Calculated properties

formula  space group  system  functional  result
CuMo$_{8}$  I4/mmm, no. 139  uniaxial strain ε = +1% along [110]  HSE  density of states within about 0.2 eV of the Fermi level 0.571 states/eV per atom; energy relative to the unstrained cell 0.795 meV/atom; uniaxial stress, positive in tension 1.773 GPa
Y$_{4}$C$_{3}$  I-43d, no. 220  -  evGW@r2SCAN  calculated band gap 0.95 eV